Computed values

Task: estimate the r2SCANh result for Li<sub>8</sub>Be<sub>3</sub>Ge<sub>4</sub>O<sub>15</sub> (Cmc2<sub>1</sub>, no. 36).
Answer: cell volume per atom 8.0 Å3/atom

Q: What does r2SCAN+U give for V<sub>2</sub>O<sub>3</sub>F (P2<sub>1</sub>, no. 4)?
A: The cell volume per atom is 10.3 Å3/atom.

Task: estimate the r2SCAN meta-GGA result for Ca<sub>2</sub>EuSbN (P4/mmm, no. 123).
Answer: cell volume per atom 23.7 Å3/atom

Task: estimate the r2SCAN+U result for CoThI<sub>6</sub> (P-31c, no. 163).
Answer: cell volume per atom 43.1 Å3/atom